Computed values

crystal	symmetry	case	theory	remark	result
Zn₂HfSnO₆ (zinc hafnium tin oxide)	#146	-1.2% biaxial strain parallel to (112̄0)	DFT-PBEsol	doubtful	hole effective mass (harmonic mean over directions) 4.844 m_0
ordered CsPbCl₁.₅I₀.₅Br	#25	+1% biaxial strain parallel to (001)	DFT-PBE	-	hole effective mass (harmonic mean over directions) 0.178 m_0
ordered Sb₂Se₁.₅S₁.₅	#31	-1.6% biaxial strain parallel to (010)	PBE+D3(BJ)	-	hole effective mass (harmonic mean over directions) 1.107 m_0; ΔE vs. the undeformed cell 3.507 meV/atom; mean in-plane stress (negative in compression) -1.404 GPa
CsKTeCl6	F-43m	+4.5% biaxial strain in the (111) plane, other dimensions held	r2SCAN+D3(BJ)	-	hole effective mass (harmonic mean over directions) 2.774 m_0
sodium orthothiostannate	#114	-	PBEsol+D3(BJ)	-	hole effective mass (harmonic mean over directions) 1.024 m_0
ordered SnHf₀.₅Zr₀.₅O₃	#160	-	DFT-PBEsol	-	hole effective mass (harmonic mean over directions) 0.852 m_0
Al1 B1 N2	#156	-	DFT-PBE	-	hole effective mass (harmonic mean over directions) 0.815 m_0
ordered In₀.₅Ga₀.₂₅Al₀.₂₅N	#8	-	DFT-PBEsol	-	hole effective mass (harmonic mean over directions) 0.308 m_0
Cd5 Pb1 S2 Se4	#8	uniaxial strain ε = -0.75% along [010]	DFT-PBEsol	doubtful	hole effective mass (harmonic mean over directions) 1.137 m_0
Al1 As2 Ga2 Sb1	#8	+2% biaxial strain parallel to (001)	DFT-r2SCAN	-	hole effective mass (harmonic mean over directions) 0.144 m_0; ΔE vs. the undeformed cell 7.420 meV/atom; mean in-plane stress (negative in compression) 2.400 GPa
In2Ga5N7	I-4m2	-	DFT (LDA)	-	hole effective mass (harmonic mean over directions) 0.278 m_0
BaAl₂HfO₆ (barium aluminum hafnium oxide)	#123	-	MS2	-	hole effective mass (harmonic mean over directions) 1.909 m_0